## gaseous Rh(NO), name: nitrosylrhodium
binary-encounter-Bethe (BEB) theory on Hartree-Fock orbitals with an ωB97M-V threshold results
remark: not checked against measurements; its ionization threshold is unsure; Hartree-Fock's electronic state may differ from DFT's
peak total electron-impact ionization cross section: 9.33 Å²
electron energy at the peak of the ionization cross section: 82 eV

## gaseous FeCpH(CO), name: carbonyl(cyclopentadienyl)hydridoiron
binary-encounter-Bethe (BEB) theory on Hartree-Fock orbitals with an ωB97M-V threshold results
remark: not checked against measurements; Hartree-Fock's electronic state may differ from DFT's
peak total electron-impact ionization cross section: 16.0 Å²
electron energy at the peak of the ionization cross section: 84 eV

## gaseous ReBr5, name: rhenium pentabromide
binary-encounter-Bethe (BEB) theory on Hartree-Fock orbitals with an ωB97M-V threshold results
remark: not checked against measurements; its ionization threshold is unsure; Hartree-Fock's electronic state may differ from DFT's
peak total electron-impact ionization cross section: 23.6 Å²
electron energy at the peak of the ionization cross section: 64 eV

## gaseous RuO2Br, name: bromodioxoruthenium
binary-encounter-Bethe (BEB) theory on Hartree-Fock orbitals with an ωB97M-V threshold results
remark: not checked against measurements; Hartree-Fock's electronic state may differ from DFT's
peak total electron-impact ionization cross section: 10.0 Å²
electron energy at the peak of the ionization cross section: 83 eV